Computed values

rhombohedral Na3HgF6 (space group R3, #146), Au(Hg), 1 in 4
functional: HSE06
remark: doubtful: the average over energy may be far from the value at the Fermi level itself, and can even change the other way
density of electronic states g(E) within roughly 0.4 eV on either side of the Fermi level: 0.335 states/eV per atom